Simulation summary

hybrid DFT (HSE06) gives Bi at the Al position in B2 PdAl (1 in 16) a density of states N(E) averaged over approximately EF ± 0.4 eV of 0.275 states/eV per atom.